We ran MACE-MPA-0 (machine-learned potential) on the V-Mo-Rh compound V₂MoRh in P4/mmm and found that its shear modulus (Hill average) is 79.27 GPa, its Young's modulus (Hill average) is 212.7 GPa, its elastic constant C11 is 327.1 GPa, its elastic constant C12 is 157.9 GPa, its elastic constant C13 is 181.5 GPa and its elastic constant C33 is 320.4 GPa.

When Mo2SiP in Pmn21 is calculated with PET-MAD-S 1.6 (machine-learned potential), the shear modulus (Hill average) is 138.6 GPa, the Young's modulus (Hill average) is 337.3 GPa, the Poisson's ratio (Hill average) is 0.217, the longitudinal speed of sound in a polycrystal is 7.328 km/s, the transverse speed of sound in a polycrystal is 4.406 km/s and the elastic Debye temperature is 593.7 K.

We ran PET-OMat-S (machine-learned potential) on TiNi₂As₂ (titanium nickel arsenide) in P3̄m1 and found that its shear modulus (Hill average) is 40.46 GPa, its Young's modulus (Hill average) is 110.2 GPa, its elastic constant C11 is 201.8 GPa, its elastic constant C12 is 94.89 GPa, its elastic constant C13 is 101.8 GPa and its elastic constant C33 is 195.2 GPa.

We ran SOGGA11 on Na₃Cu₂AuC₆ (sodium copper gold carbide) in C2/m and found that its shear modulus (Hill average) is 14.59 GPa, its Young's modulus (Hill average) is 38.12 GPa, its highest zone-centre vibration of the computed cell is 1969 cm⁻¹, its Poisson's ratio (Hill average) is 0.306, its longitudinal speed of sound in a polycrystal is 4.122 km/s and its transverse speed of sound in a polycrystal is 2.179 km/s.

We ran PET-MAD-S 1.6 (machine-learned potential) on K2GeSnBi2 in P3m1 and found that its shear modulus (Hill average) is 13.65 GPa, its Young's modulus (Hill average) is 33.88 GPa, its elastic constant C11 is 43.80 GPa, its elastic constant C12 is 14.27 GPa, its elastic constant C13 is 12.78 GPa and its elastic constant C33 is 31.77 GPa.

We ran PET-OMat-S+D3(BJ) (machine-learned potential) on SrCa₂As₂ (strontium calcium arsenide) in P3̄m1 and found that its shear modulus (Hill average) is 21.96 GPa, its Young's modulus (Hill average) is 55.47 GPa, its elastic constant C11 is 72.83 GPa, its elastic constant C12 is 31.09 GPa, its elastic constant C13 is 29.16 GPa and its elastic constant C33 is 42.05 GPa.

When the Sr-Pt-Pd-Zn compound SrPtPdZn in R3m is calculated with MACE-MPA-0 (machine-learned potential), the shear modulus (Hill average) is 27.75 GPa, the Young's modulus (Hill average) is 71.78 GPa, the elastic constant C11 is 124.6 GPa, the elastic constant C12 is 50.19 GPa, the elastic constant C13 is 25.15 GPa and the elastic constant C33 is 87.03 GPa.

We ran PET-OMat-S (machine-learned potential) on KAgAu₂Se₂ (potassium silver gold selenide) in C2/m and found that its shear modulus (Hill average) is 4.28 GPa, its Young's modulus (Hill average) is 11.32 GPa, its Poisson's ratio (Hill average) is 0.323, its longitudinal speed of sound in a polycrystal is 1.619 km/s, its transverse speed of sound in a polycrystal is 0.828 km/s and its elastic Debye temperature is 87.91 K.

When ordered Ta₀.₅Nb₀.₅Pd in P4mm is calculated with PET-MAD-S 1.6 (machine-learned potential), the shear modulus (Hill average) is 47.87 GPa, the Young's modulus (Hill average) is 132.3 GPa, the elastic constant C11 is 226.7 GPa, the elastic constant C12 is 212.4 GPa, the elastic constant C13 is 137.0 GPa and the elastic constant C33 is 257.7 GPa.

We ran PET-OMAD-S (machine-learned potential) on V₂NSb in P6₃/mmc and found that its shear modulus (Hill average) is 50.63 GPa, its Young's modulus (Hill average) is 137.5 GPa, its elastic constant C11 is 234.6 GPa, its elastic constant C12 is 130.4 GPa, its elastic constant C13 is 117.0 GPa and its elastic constant C33 is 249.3 GPa.

We ran PET-OMAD-S (machine-learned potential) on the Sr-Pt-Zn-Mg compound SrPt₂ZnMg in I4̄m2 and found that its shear modulus (Hill average) is 28.06 GPa, its Young's modulus (Hill average) is 75.95 GPa, its elastic constant C11 is 113.7 GPa, its elastic constant C12 is 59.01 GPa, its elastic constant C13 is 76.11 GPa and its elastic constant C33 is 138.4 GPa.

We ran PET-MAD-S 1.6 (machine-learned potential) on ordered CaBr₀.₅Cl₃.₅ in P1 and found that its shear modulus (Hill average) is 8.30 GPa, its Young's modulus (Hill average) is 21.44 GPa, its highest zone-centre vibration of the computed cell is 397.5 cm⁻¹, its energy of mixing from CaCl4 and CaBr4 in the P-1 structure is 15.75 meV/atom, its Poisson's ratio (Hill average) is 0.292 and its longitudinal speed of sound in a polycrystal is 3.359 km/s.

When HfZrSbP in R3m is calculated with PET-OMat-S (machine-learned potential), the shear modulus (Hill average) is 62.29 GPa, the Young's modulus (Hill average) is 157.6 GPa, the elastic constant C11 is 174.5 GPa, the elastic constant C12 is 63.85 GPa, the elastic constant C13 is 90.50 GPa and the elastic constant C33 is 171.1 GPa.

When Bi2Sb2S3Te3 in R-3m is calculated with PET-MAD-S 1.6+D3(BJ) (machine-learned potential), the shear modulus (Hill average) is 19.78 GPa, the Young's modulus (Hill average) is 50.02 GPa, the elastic constant C11 is 75.83 GPa, the elastic constant C12 is 23.33 GPa, the elastic constant C13 is 21.81 GPa and the elastic constant C33 is 44.19 GPa.

When BaMg2S3 in Immm is calculated with PET-OMat-S (machine-learned potential), the shear modulus (Hill average) is 29.79 GPa, the Young's modulus (Hill average) is 75.31 GPa, the Poisson's ratio (Hill average) is 0.264, the longitudinal speed of sound in a polycrystal is 5.293 km/s, the transverse speed of sound in a polycrystal is 2.997 km/s and the elastic Debye temperature is 346.2 K.

When V₂CPb in P6₃/mmc is calculated with PET-OMat-S (machine-learned potential), the shear modulus (Hill average) is 55.76 GPa, the Young's modulus (Hill average) is 143.1 GPa, the elastic constant C11 is 203.6 GPa, the elastic constant C12 is 63.37 GPa, the elastic constant C13 is 77.17 GPa and the elastic constant C33 is 153.4 GPa.

When the La-Hf-Au-Ga compound LaHfAu₂Ga₂ in P6̄m2 is calculated with PET-OMat-S (machine-learned potential), the shear modulus (Hill average) is 43.50 GPa, the Young's modulus (Hill average) is 113.0 GPa, the elastic constant C11 is 181.9 GPa, the elastic constant C12 is 83.34 GPa, the elastic constant C13 is 53.74 GPa and the elastic constant C33 is 124.0 GPa.

We ran MACE-MPA-0 (machine-learned potential) on ordered Cd₀.₅Hg₀.₅S₀.₂₅Te₀.₇₅ in R3m and found that its shear modulus (Hill average) is 12.71 GPa, its Young's modulus (Hill average) is 34.06 GPa, its elastic constant C11 is 57.47 GPa, its elastic constant C12 is 28.30 GPa, its elastic constant C13 is 21.67 GPa and its elastic constant C33 is 61.14 GPa.

When KMg₃ZnPAs₂ in Pmm2 is calculated with PBEsol, the shear modulus (Hill average) is 12.80 GPa, the Young's modulus (Hill average) is 33.72 GPa, the Poisson's ratio (Hill average) is 0.318, the longitudinal speed of sound in a polycrystal is 3.864 km/s and the transverse speed of sound in a polycrystal is 1.998 km/s.

When Pb4SSe2Te in R3m is calculated with PET-MAD-S 1.6 (machine-learned potential), the shear modulus (Hill average) is 22.98 GPa, the Young's modulus (Hill average) is 59.27 GPa, the elastic constant C11 is 76.04 GPa, the elastic constant C12 is 26.72 GPa, the elastic constant C13 is 37.95 GPa and the elastic constant C33 is 64.97 GPa.

When the Al-Y-Zn compound AlYZn₄ in P6/mmm is calculated with MACE-MPA-0 (machine-learned potential), the shear modulus (Hill average) is 21.55 GPa, the Young's modulus (Hill average) is 58.90 GPa, the elastic constant C11 is 134.7 GPa, the elastic constant C12 is 49.94 GPa, the elastic constant C13 is 46.70 GPa and the elastic constant C33 is 110.4 GPa.

We ran PET-OMAD-S (machine-learned potential) on Nb₃TiCN₃ in P4mm and found that its shear modulus (Hill average) is 140.3 GPa, its Young's modulus (Hill average) is 360.4 GPa, its elastic constant C11 is 455.8 GPa, its elastic constant C12 is 243.1 GPa, its elastic constant C13 is 153.7 GPa and its elastic constant C33 is 491.7 GPa.

When BeZn3Te2S2 in C2 is calculated with MACE-MPA-0 (machine-learned potential), the shear modulus (Hill average) is 29.75 GPa, the Young's modulus (Hill average) is 75.95 GPa, the highest zone-centre vibration of the computed cell is 420.9 cm⁻¹, the energy of mixing from BeZn3Te4 and BeZn3S4 in the I-42m structure is 45.09 meV/atom, the Poisson's ratio (Hill average) is 0.276 and the longitudinal speed of sound in a polycrystal is 4.496 km/s.

We ran PBEsol on MgLu2HfO6 in R-3 and found that its shear modulus (Hill average) is 70.08 GPa, its Young's modulus (Hill average) is 174.5 GPa, its elastic constant C11 is 325.6 GPa, its elastic constant C12 is 118.3 GPa and its elastic constant C13 is 39.61 GPa.

When Na₂HgGeTeSSe₂ in P1 is calculated with PET-OMAD-S (machine-learned potential), the shear modulus (Hill average) is 9.53 GPa, the Young's modulus (Hill average) is 25.53 GPa, the Poisson's ratio (Hill average) is 0.339, the longitudinal speed of sound in a polycrystal is 2.813 km/s, the transverse speed of sound in a polycrystal is 1.387 km/s and the elastic Debye temperature is 155.2 K.

We ran Stillinger-Weber (force field) on CdHg₂Zn₃Te₆ (cadmium mercury zinc telluride) in P3m1 and found that its shear modulus (Hill average) is 18.51 GPa, its Young's modulus (Hill average) is 49.25 GPa, its elastic constant C11 is 79.92 GPa, its elastic constant C12 is 37.51 GPa, its elastic constant C13 is 32.30 GPa and its elastic constant C33 is 72.17 GPa.

We ran SevenNet-l3i5 (machine-learned potential) on Sn2Ge4SiC in Fmm2 and found that its shear modulus (Hill average) is 22.42 GPa, its Young's modulus (Hill average) is 60.54 GPa, its highest zone-centre vibration of the computed cell is 528.8 cm⁻¹, its Poisson's ratio (Hill average) is 0.350, its Vickers hardness (empirical estimate) is 3.386 GPa and its longitudinal speed of sound in a polycrystal is 4.331 km/s.

We ran EAM (force field) on the W-Pd-Cu compound WPd₃Cu₂ in P4/mmm (remark: doubtful: it relaxed to a cell whose proportions differ from the given one's by over 8%) and found that its shear modulus (Hill average) is 39.24 GPa, its Young's modulus (Hill average) is 108.6 GPa, its elastic constant C11 is 228.3 GPa, its elastic constant C12 is 94.96 GPa, its elastic constant C13 is 142.4 GPa and its elastic constant C33 is 185.8 GPa.

We ran Hartree-Fock on Sr2Ti2SnO8 in C2/m (remark: doubtful: the cell is unstable against strain in DFT) and found that its shear modulus (Hill average) is 58.70 GPa, its Young's modulus (Hill average) is 154.2 GPa, its Poisson's ratio (Hill average) is 0.313, its longitudinal speed of sound in a polycrystal is 6.780 km/s, its transverse speed of sound in a polycrystal is 3.534 km/s and its elastic Debye temperature is 487.7 K.

When the Ca-La-Y-Zn compound Ca₄La₃YZn₄ in Cm is calculated with SevenNet-0 (machine-learned potential), the shear modulus (Hill average) is 12.00 GPa, the Young's modulus (Hill average) is 32.14 GPa, the highest zone-centre vibration of the computed cell is 157.0 cm⁻¹, the energy of mixing from CaLaZn and CaYZn in the I4mm structure is 2.393 meV/atom, the Poisson's ratio (Hill average) is 0.339 and the longitudinal speed of sound in a polycrystal is 3.389 km/s.

When ordered ZrSiSe₀.₇₅S₀.₂₅ in I4mm is calculated with LDA, the shear modulus (Hill average) is 80.25 GPa, the Young's modulus (Hill average) is 197.8 GPa, the highest zone-centre vibration of the computed cell is 393.1 cm⁻¹, the energy of mixing from ZrSiS and ZrSiSe in the P4/nmm structure is 8.417 meV/atom, the Poisson's ratio (Hill average) is 0.232 and the longitudinal speed of sound in a polycrystal is 6.214 km/s.

When Na₂Li₂SnO₄ (sodium lithium tin oxide) in C2/m is calculated with PBEsol, the shear modulus (Hill average) is 42.49 GPa, the Young's modulus (Hill average) is 105.9 GPa, the Poisson's ratio (Hill average) is 0.246, the longitudinal speed of sound in a polycrystal is 5.785 km/s and the transverse speed of sound in a polycrystal is 3.357 km/s.